harmonic transition-state theory on RPBE//rev-vdW-DF2 run on reaction Ru(MeCp)2* + O* → Ru(cyclo[C(CH2)CHCHCHCH])(MeCp)* + OH* on Ru(0001) (remark: an adsorbate's ring lies on the surface, and has nearly left its metal) finished: log10 of the site-normalized backward rate constant in s⁻¹ at unit coverages, 300 °C = -3.3